Ba<sub>2</sub>Zn<sub>7</sub>Ge (P-4m2, tetragonal) by vdW-DF-C09 → DOS within ~0.2 eV of E<sub>F</sub> 0.661 states/eV per atom